Simulation summary

r2SCAN+rVV10 run on clean W(110), reaction MoOCl4 → MoOCl3* + Cl* at a full inhibitor layer of butanethiol (bound by BuSH → C4H9* + S* + ½ H2; 2.7 per nm²), 1.48 nm² supercell (remark: an unconfirmed saddle; the inhibitors move aside, over an unknown barrier) finished: Bader atomic charge of the Mo atom taking part in the reaction, at the transition state = 1.90 e, Bader atomic charge of the Cl atom taking part in the reaction, at the transition state = -0.67 e
r2SCAN+rVV10 run on (2×1) oxygen-covered Mo(110) surface at half-monolayer coverage in threefold sites, reaction H2S → SH* + H* (dissociative adsorption), 1.12 nm² surface cell finished: Bader atomic charge Q(Mo) of the reacting atom in the transition-state structure = 0.71 e, Bader atomic charge Q(O) of the reacting atom in the transition-state structure = -1.14 e, Bader atomic charge Q(S) of the reacting atom in the transition-state structure = -0.30 e, Bader atomic charge Q(H) of the reacting atom in the transition-state structure = 0.36 e
r2SCAN+rVV10 run on amorphous MoO3 with 4.1 OH per nm² (a model of molybdenum's native oxide), reaction Hf(NO3)4 → Hf(NO3)3* + NO3*, 1.46 nm² cell (remark: an unconfirmed saddle; one patch of a glass that a learned potential made) finished: Bader atomic charge of the Mo atom taking part in the reaction, at the transition state = 2.86 e, Bader atomic charge of the Hf atom taking part in the reaction, at the transition state = 2.71 e
r2SCAN+rVV10 run on amorphous Ta₂O₅ surface with an OH density of 4.7 nm⁻², reaction O-H* + MoOF4 → O-MoOF3* + HF, 1.27 nm² supercell (remark: one patch of a glass that a learned potential made; the slab has a lower form) finished: Bader atomic charge of the Mo atom taking part in the reaction, at the transition state = 2.92 e, Bader atomic charge of the F atom taking part in the reaction, at the transition state = -0.74 e
r2SCAN+rVV10 run on silanol-terminated SiO₂(101) in the α-cristobalite structure, α_OH = 4.9 OH/nm² (single silanols only), reaction O-MoCl4* + AlHMe2 → O-MoHCl3* + AlMe2Cl (ligand swap with a co-reactant; following O-H* + MoCl5 → O-MoCl4* + HCl; the grafted Mo is bonded to one O of the surface), 1.63 nm² surface cell finished: Bader atomic charge Q(Mo) of the reacting atom in the transition-state structure = 2.11 e, Bader atomic charge Q(Cl) of the reacting atom in the transition-state structure = -0.51 e, Bader atomic charge Q(Al) of the reacting atom in the transition-state structure = 2.37 e, Bader atomic charge Q(H) of the reacting atom in the transition-state structure = -0.36 e
r2SCAN+rVV10 run on amorphous Al₂O₃ surface with an OH density of 7.2 nm⁻², reaction O-H* + Mo(NtBu)2(NMe2)2 → O-Mo(NtBu)(NHtBu)(NMe2)2* (Mo(NtBu)2(NMe2)2 = bis(tert-butylimido)bis(dimethylamido)molybdenum), 2.22 nm² supercell (remark: one patch of a glass that a learned potential made; the slab has a lower form) finished: Bader atomic charge of the Mo atom taking part in the reaction, at the transition state = 2.36 e, Bader atomic charge of the N atom taking part in the reaction, at the transition state = -1.16 e
r2SCAN+rVV10 run on bare TiN(100), reaction MoO2Cl2 → MoO2Cl* + Cl* at a full inhibitor layer of thiophene (bound by thiophene → C4H3S* + ½ H2; 3.9 per nm²), less one molecule per cell,, 1.78 nm² cell (remark: the inhibitors move aside, over an unknown barrier) finished: Bader atomic charge of the Mo atom taking part in the reaction, at the transition state = 1.90 e, Bader atomic charge of the Cl atom taking part in the reaction, at the transition state = -0.63 e
r2SCAN+rVV10 run on amorphous WO₃ with 4.1 × 10¹⁴ OH/cm² (model of W native oxide), reaction O-H* + MoO2Br2 → O-MoOBr2(OH)*, 1.46 nm² supercell (remark: one patch of a glass that a learned potential made) finished: Bader atomic charge of the Mo atom taking part in the reaction, at the transition state = 2.47 e
r2SCAN+rVV10 run on 4H-SiC(0001), with one OH on each top Si atom, reaction O-H* + MoOCl4 → O-MoOCl3* + HCl, 0.98 nm² cell (remark: on the hexagonally stacked one of this polytype's two terraces) finished: Bader atomic charge of the Mo atom taking part in the reaction, at the transition state = 2.51 e, Bader atomic charge of the Cl atom taking part in the reaction, at the transition state = -0.44 e
r2SCAN+rVV10 run on bare Ir(111), reaction MoO2Cl2 → MoOCl2* + O* (dissociative adsorption), 1.02 nm² cell finished: Bader atomic charge Q(Mo) of the reacting atom in the transition-state structure = 1.94 e, Bader atomic charge Q(O) of the reacting atom in the transition-state structure = -0.89 e
r2SCAN+rVV10 run on clean Cu(111), reaction MoO2Br2 → MoO2Br* + Br*, 0.88 nm² supercell (remark: a structure isn't fully relaxed; an unconfirmed saddle) finished: Bader atomic charge of the Mo atom taking part in the reaction, at the transition state = 1.86 e, Bader atomic charge of the Br atom taking part in the reaction, at the transition state = -0.48 e
r2SCAN+rVV10 run on monolayer MoS2, with one top S in 16 missing, etch step CCl4(g) → CCl3 (near the surface, with no covalent bond to it) + Cl (on 3 Mo) (CCl4 breaking its C-Cl bond), 1.40 nm² cell finished: q_TS(Mo) of the reacting atom (Bader) = 1.23 e, q_TS(C) of the reacting atom (Bader) = 0.44 e, q_TS(Cl) of the reacting atom (Bader) = -0.34 e
r2SCAN+rVV10 run on clean Pt(111), reaction MoO2Cl2 → MoO2Cl* + Cl* at a full inhibitor layer of (dimethylamino)trimethylsilane (bound by SiMe3(NMe2) → SiC5H14N* + ½ H2; 1.8 per nm²), less one molecule per cell,, 1.67 nm² supercell (remark: an unconfirmed saddle) finished: Bader atomic charge of the Mo atom taking part in the reaction, at the transition state = 2.26 e, Bader atomic charge of the Cl atom taking part in the reaction, at the transition state = -0.43 e
r2SCAN+rVV10 run on amorphous Si3N4 with 4.3 NH2 and 4.3 NH per nm², carrying the product of N-H* + Mo(NtBu)2(NMe2)2 → N-Mo(NtBu)2(NMe2)* + HNMe2, reaction Mo(NtBu)2(NMe2)* + H2 → MoH(NtBu)(NHtBu)(NMe2)*, 2.33 nm² supercell (remark: one patch of a glass that a learned potential made; the slab has a lower form) finished: Bader atomic charge of the Mo atom taking part in the reaction, at the transition state = 2.31 e, Bader atomic charge of the N atom taking part in the reaction, at the transition state = -1.21 e